LDA run on antifluorite magnesium silicide, 1.5 GPa finished: lowest zone-center optical phonon frequency (negative if imaginary) = 272.9 cm^-1
PBEsol run on ZrAuAl (space group F-43m) finished: lowest zone-center optical phonon frequency (negative if imaginary) = 194.7 cm^-1